Simulation summary

crystal	symmetry	functional	average effective mass of holes [m_e]
LiGaSnO4	P4122	r2SCAN+rVV10, averaged at 300 K	5.61
Pb3Cu2Si2S8	C2	r2SCAN+rVV10, averaged at 300 K	2.71